DFT results

DFT-r2SCAN gives V_O defect in the interface region of a-HfO2 on a-InGa3Zn2O8 (6.3 Å into the amorphous InGa3Zn2O8 from interface 1, total charge +1, reaction: H in the O vacancy → the vacancy + H on a nearby anion) (remark: one path at one site in one model; the products have a lower arrangement; only H's modes are counted; not checked against measurements) a zero-point energy correction to the forward activation energy, with hydrogen of -0.068 eV, a ZPE correction to the forward barrier (D) of -0.048 eV, a ΔE_ZPE,rev (H) of -0.186 eV, a ΔZPE‡_rev (D) of -0.131 eV, a ΔZPE of reaction for H of 0.118 eV and a reaction ZPE change, products minus reactants, with D of 0.084 eV.